When double perovskite TiMgSm2O6 is calculated with r2SCAN+U, the bulk modulus is 173 GPa.

When Li2GeF6 (P321, #150) is calculated with r2SCAN+rVV10, the bulk modulus is 55 GPa.